Computed values

crystal & case & method & remark & free energy of activation ΔG_act (25 °C, max. rise from reactants or any prior minimum) [kJ/mol] \\
\hline
wet-etch step in which H3PO4 in water breaks the Si-O bond of the SiO2 cluster model SiF3-OSiH3 & plus 2 explicit H2O, etchant conc. 1 M, proceeding associatively on a path other than the lowest found & ωB97M-V/C-PCM//B3LYP-D4 & this method missed its lab check & 56.7 \\